According to DFT-r2SCAN, AcKO3Pd (space group C2/m) has a b-axis hole mass mh,b of 1.3 mₑ and a hole band mass in a direction inclined at 2° to [001] of 9.6 mₑ.

According to r²SCAN+rVV10, BaMnSe3Sr (space group Pnma) has an effective mass of holes in the c direction of 3.0 mₑ, a hole mass along the a-axis of 5.0 mₑ and a b-axis hole mass mh,b of 9.6 mₑ.

At the r²SCAN+rVV10 level, Cs2S2SeV (space group C2/m) shows a b-axis hole mass mh,b of 2.0 mₑ and a hole band mass in a direction inclined at 2° to [001] of 26 mₑ.

At the DFT-r2SCAN level, Sr3WN4 (space group Pmn21) shows a b-axis hole mass mh,b of 1.6 mₑ, a hole mass along the a-axis of 3.1 mₑ and an effective mass of holes in the c direction of 4.1 mₑ.

According to r²SCAN+rVV10, C8H12N2O4S2Zn (space group P21) has a b-axis hole mass mh,b of 1.8 mₑ.

According to r²SCAN+rVV10, C18H17N3S2 (space group P21) has a b-axis hole mass mh,b of 7.8 mₑ, an effective hole mass along a direction 8° from the a axis of 8.7 mₑ and a m* of holes at 8° from the normal to (001) of 36 mₑ.

At the r²SCAN+rVV10 level, C9H7ClN2S2 (space group P21) shows a b-axis hole mass mh,b of 6.1 mₑ, an effective hole mass along a direction 3° from the a axis of 8.4 mₑ and a m* of holes at 3° from the normal to (001) of 30 mₑ.

At the r²SCAN+rVV10 level, SSeSr2 (space group P4/mmm) shows an in-plane (ab) hole effective mass of 0.81 mₑ and an effective mass of holes in the c direction of 0.95 mₑ.